[HSEsol] Hf6VAs2 (space group P31m), point defect Zr_{Hf} (12-fold site), substitution level 1/18: density of electronic states g(E) within roughly 0.4 eV on either side of the Fermi level = 0.567 states/eV per atom
[r2SCAN+D3(BJ)] In7GaTe2Se6 (space group P3m1): length of lattice vector a = 4.066 Å, unit-cell parameter c = 34.14 Å
[PBEsol+SOC] LaScIn (space group P4/nmm), (001) surface, 7.8-Å-thick slab (remark: doubtful): density of electronic states g(E) within roughly 0.2 eV on either side of the Fermi level = 1.394 states/eV per atom
[BLYP] SrPdSb, thin film exposing the (11-20) face, thickness ≈ 9 Å, indices referred to the ordered cell, Bi substituted for the outermost Sb (remark: doubtful): density of electronic states g(E) within roughly 0.2 eV on either side of the Fermi level = 0.677 states/eV per atom
[hybrid DFT (HSE06)] HfGa7 (space group Fm-3m), point defect Sn_{Ga} (next to 12 Ga), substitution level 1/28 (remark: doubtful: it includes the strain energy of another functional's geometry): ΔE_sub = 0.63 eV
[hybrid DFT (HSE06)] Ni2Pd2Au3In2 (space group Cm): calculated energy gap = 0.00 eV
[DFT (PBEsol)] Ag2Al2SSe3 (space group C2), (100) surface, 10.8-Å-thick slab: calculated E_g (direct) = 1.639 eV
[hybrid DFT (HSE06)] Bi2Si3O9 (space group P6_3/m), point defect Ti_{Bi}, substitution level 1/4: length of lattice vector a = 6.764 Å, unit-cell parameter c = 9.613 Å, average distance from the impurity site to the 3 nearest atoms = 1.900 Å, volume change per atom = -2.857 %
[DFT (PBEsol)] PbFe2P4O14 (space group P-1), point defect N_{O} (site 1 of 7), substitution level 1/28 (remark: not the ground state): length of lattice vector a = 4.826 Å, b-axis lattice constant = 7.139 Å, unit-cell parameter c = 7.855 Å, average distance from the impurity site to its closest neighbour = 1.607 Å, volume change per atom = -0.973 %
[DFT (r2SCAN)] Ga4AlP3Sb2 (space group Cm), neutral P vacancy (next to 1 Al and 3 Ga), 30-atom cell, from the pure elements: ΔE_f = 3.69 eV
[DFT (r2SCAN)] Hf2Zr3C5 (space group C2/m), (100) surface, 4.7-Å-thick slab: E_surf = 4.09 J/m2
[MACE-MPA-0 (machine-learned potential)] MnAsSeS3 (space group P-1) (remark: doubtful: it includes the strain energy of another functional's geometry): mixing energy relative to MnAsSe4 and MnAsS4 in the C2/m structure = 0.333 meV atom⁻¹
[optB86b-vdW] In5Ga3P8 (space group P1), point defect Pb_{In} (site 1 of 5), substitution level 1/10 (remark: doubtful: it includes the strain energy of another functional's geometry): ΔE_sub = 1.58 eV
[hybrid DFT (HSE06)] CaY2Zn2, thin film exposing the (100) face, thickness ≈ 12 Å, indices referred to the ordered cell, Sc substituted for the outermost Y: calculated energy gap = 0.00 eV
[DFT (PBEsol)] Nb2W6Mo3 (space group C2/m): B_0 = 284 GPa
[DFT (r2SCAN)] K2NiF4-type Sr2CrO4, (001) surface, 6.3-Å-thick slab: E_surf = 0.70 J/m2
[DFT (PBEsol)] Mg3Y3Cu2Ga (space group P-62m): B_0 = 64 GPa
[OFR2] HfZr3Sb2As2 (space group P3m1), Bi substituting for As (next to 6 Zr), 1 in 8: density of electronic states g(E) within roughly 0.4 eV on either side of the Fermi level = 0.363 states/eV per atom
[hybrid DFT (HSE06)] HfWTi2O8 (space group C2/m): density of electronic states g(E) within roughly 0.4 eV on either side of the Fermi level = 0.111 states/eV per atom, spin polarization near the Fermi level = 99.07 %, largest local magnetic moment (spin contribution) = 0.745 Bohr magnetons
[DFT (r2SCAN)] Ba2PtAs2 (space group C2/m), (010) surface, 4.3-Å-thick slab: mean NN distance = 2.688 Å, film thickness t from the outermost nuclear positions = 2.898 Å, shortest nearest-neighbor distance = 2.392 Å
[DFT (r2SCAN)] rhombohedral BiFeO3 (space group R3c), point defect Li_{Fe}, substitution level 1/8: length of lattice vector a = 5.547 Å, unit-cell parameter c = 13.83 Å, average distance from the impurity site to the 6 nearest atoms = 2.163 Å, volume change per atom = -1.363 %
[r2SCAN+SOC] WMo3N2 (space group P-4m2), neutral N interstitial, 24-atom cell, from the pure elements (remark: doubtful: it includes the strain energy of another functional's geometry): ΔE_f = -0.45 eV
[hybrid DFT (HSE06)] NaHf2N3 (space group P-3m1): calculated largest spacing between adjacent energy levels near the Fermi level = 2.993 eV, calculated highest occupied to lowest unoccupied eigenvalue gap = 2.993 eV
[hybrid DFT (HSE06)] B2 CoFe (space group Pm-3m): density of electronic states g(E) within roughly 0.4 eV on either side of the Fermi level = 0.143 states/eV per atom, spin polarization near the Fermi level = 62.08 %, largest local magnetic moment (spin contribution) = 3.341 Bohr magnetons [expt.: ordered moment = 3 μB (B2, for Fe, ordered alloy, approximate value, polarised neutron diffraction)]
[PET-OMat-S (machine-learned potential)] monoclinic CoGe (space group C2/m): volume = 13.4 Å3/atom
[DFT (r2SCAN)] Ca2CuAu (space group Cmmm): length of lattice vector a = 5.065 Å, b-axis lattice constant = 5.066 Å, unit-cell parameter c = 7.101 Å, mass per unit volume = 6.209 g/cc, mean NN distance = 3.088 Å, mean Cu–neighbor distance (8 nearest neighbors) = 3.084 Å
[r2SCAN+SOC] V2Mo13 (space group P-1), (100) surface, 10.2-Å-thick slab: density of electronic states g(E) within roughly 0.2 eV on either side of the Fermi level = 0.681 states/eV per atom
[DFT (PBEsol)] Y3AlN (space group Cmcm): E_f = -0.91 eV atom⁻¹
[SG4] FrICl2 (space group R-3m), (11-20) surface, 9.5-Å-thick slab: electron affinity = 3.46 eV
[HSE12s] CoPt2Ni3 (space group P-3m1) (remark: doubtful: the run may have ended in a false, metastable or unconverged electronic or spin state): largest local magnetic moment (spin contribution) = 2.273 Bohr magnetons
[DFT (PBEsol)] stannite Cu2MnSnSe4, point defect Sb_{Sn}, substitution level 1/4: density of electronic states g(E) within roughly 0.4 eV on either side of the Fermi level = 0.272 states/eV per atom, spin polarization near the Fermi level = 22.13 %, net μ_spin per cell = 17.97 Bohr magnetons, largest local magnetic moment (spin contribution) = 3.962 Bohr magnetons
[hybrid DFT (HSE06)] Ba2CuO3 (space group Immm), (100) surface, 7.5 Å film: density of electronic states g(E) within roughly 0.2 eV on either side of the Fermi level = 0.216 states/eV per atom